PET-MAD-S 1.6 (machine-learned potential) gives BaCaCdAs₂ [No. 36] a lowest optical-branch frequency at the BZ center (negative for an imaginary mode) of 57.44 cm-1.
DFT-PBEsol predicts that Al2SSe2 [Cc] has a lowest optical-branch frequency at the BZ center (negative for an imaginary mode) of 66.25 cm-1, a mean electronic dielectric constant ε∞ of 5.819 and an isotropically averaged refractive index n(λ → ∞) of 2.412.
GFN1-xTB (tight binding) gives Ga4P2AsSb [P3m1] a lowest optical-branch frequency at the BZ center (negative for an imaginary mode) of 31.01 cm-1.
PET-OMat-S (machine-learned potential) predicts that Ni₄BGe [No. 123] has a lowest optical-branch frequency at the BZ center (negative for an imaginary mode) of 119.0 cm-1.
r2SCAN+D3(BJ)-ATM gives C₉H₆FNO₃Te [No. 2] a lowest optical-branch frequency at the BZ center (negative for an imaginary mode) of 37.56 cm-1, a mean electronic dielectric constant ε∞ of 3.051 and an isotropically averaged refractive index n(λ → ∞) of 1.747.
PET-OMat-S (machine-learned potential) predicts that Ta₆PdGa [No. 200] has a lowest optical-branch frequency at the BZ center (negative for an imaginary mode) of 71.19 cm-1.
PET-MAD-S 1.6 (machine-learned potential) predicts that Sr₂CoNbO₆ [No. 225] has a lowest optical-branch frequency at the BZ center (negative for an imaginary mode) of -33.97 cm-1.
PET-OMAD-S (machine-learned potential) gives Li₂ZnSi [No. 216] a lowest optical-branch frequency at the BZ center (negative for an imaginary mode) of 217.4 cm-1.
PET-OMat-S+D3(BJ) (machine-learned potential) gives CdZn3Se2Te2 [Pmm2] a lowest optical-branch frequency at the BZ center (negative for an imaginary mode) of 35.30 cm-1.
HISS predicts that PbZrN2 [R-3m] has a lowest optical-branch frequency at the BZ center (negative for an imaginary mode) of -138.1 cm-1.
hybrid DFT (HSE06) gives GdPd₂In₃ [No. 191] a lowest optical-branch frequency at the BZ center (negative for an imaginary mode) of -30.09 cm-1.
PET-OMat-S (machine-learned potential) gives LiHfRhPb [No. 216] a lowest optical-branch frequency at the BZ center (negative for an imaginary mode) of 124.5 cm-1.
SevenNet-0 (machine-learned potential) predicts that Ir2NiSn [P4/mmm] has a lowest optical-branch frequency at the BZ center (negative for an imaginary mode) of 64.15 cm-1.
SevenNet-0 (machine-learned potential) gives HgBe₇S₅Se₃ [No. 156] a lowest optical-branch frequency at the BZ center (negative for an imaginary mode) of 26.89 cm-1.
DFT-PBEsol gives La3AgO6 [P2/m] a lowest optical-branch frequency at the BZ center (negative for an imaginary mode) of 57.83 cm-1.
DFT-PBEsol gives KInF₃ [No. 148] a lowest optical-branch frequency at the BZ center (negative for an imaginary mode) of 60.47 cm-1.
PET-OMat-S (machine-learned potential) predicts that RbHf₂Cl₆ [No. 162] has a lowest optical-branch frequency at the BZ center (negative for an imaginary mode) of -81.66 cm-1.
DFT-PBEsol predicts that Y₈C₂BiPb₃ [No. 38] has a lowest optical-branch frequency at the BZ center (negative for an imaginary mode) of 63.23 cm-1.
r2SCAN+D3(BJ) predicts that Ga2SeS [R3m] (+2% biaxial strain in the (0001) plane) has a lowest optical-branch frequency at the BZ center (negative for an imaginary mode) of 64.02 cm-1.
MACE-MPA-0 (machine-learned potential) gives Cr3FeAl4 [P4/mmm] (remark: not the ground state) a lowest optical-branch frequency at the BZ center (negative for an imaginary mode) of 117.3 cm-1.
PET-OMat-S+D3(BJ) (machine-learned potential) gives ZrTeHI [No. 160] a lowest optical-branch frequency at the BZ center (negative for an imaginary mode) of 94.45 cm-1.
vdW-DF-C09 predicts that LaCuZnGe2 [I-4m2] has a lowest optical-branch frequency at the BZ center (negative for an imaginary mode) of -35.90 cm-1.
DFT (LDA) gives TiPdPb [No. 216] a lowest optical-branch frequency at the BZ center (negative for an imaginary mode) of 171.0 cm-1.
PET-MAD-S 1.6 (machine-learned potential) gives Li2MgTiS4 [I-4] a lowest optical-branch frequency at the BZ center (negative for an imaginary mode) of 113.5 cm-1.
EAM (force field) predicts that Mo₅W₄Al [No. 123] has a lowest optical-branch frequency at the BZ center (negative for an imaginary mode) of 53.63 cm-1.
PET-OMat-S (machine-learned potential) gives Ta₈Nb₂Pt [No. 12] a lowest optical-branch frequency at the BZ center (negative for an imaginary mode) of 80.26 cm-1.
PET-OMat-S (machine-learned potential) gives ZrTiCoIn [P4mm] a lowest optical-branch frequency at the BZ center (negative for an imaginary mode) of 91.75 cm-1.
PET-OMat-S (machine-learned potential) predicts that MnPt₉Au₂ [No. 123] has a lowest optical-branch frequency at the BZ center (negative for an imaginary mode) of 42.27 cm-1.
DFT-PBEsol predicts that FeRh₂In₃ [No. 123] (remark: not the ground state) has a lowest optical-branch frequency at the BZ center (negative for an imaginary mode) of 81.09 cm-1.
PET-MAD-S 1.6 (machine-learned potential) predicts that TiCu3Al8 [C222] has a lowest optical-branch frequency at the BZ center (negative for an imaginary mode) of -101.6 cm-1.
PET-MAD-S 1.6 (machine-learned potential) predicts that Sr2HFBr2 [P-4m2] has a lowest optical-branch frequency at the BZ center (negative for an imaginary mode) of 88.71 cm-1.
PET-OMat-S (machine-learned potential) predicts that CrAl₄ [No. 87] has a lowest optical-branch frequency at the BZ center (negative for an imaginary mode) of 202.8 cm-1.